With r2SCAN+U, we obtain for MgVO3 (space group Cmcm) a formation energy from the elements of -2.75 eV per atom.
With r2SCAN meta-GGA, we obtain for Zr7Ta8ZnC16 (space group P-1) a formation energy from the elements of -0.75 eV per atom.
Calculations on LuScO2I2 (space group Pmm2) with HSE06 hybrid DFT yield a calculated band gap E$_{g}$ of 3.47 eV.
Calculations on GeAs$_{2}$Se$_{4}$ (space group R$\bar{3}$m) with HSE06 hybrid DFT yield a calculated direct band gap of 0.89 eV and a calculated band gap with SOC of 0.79 eV.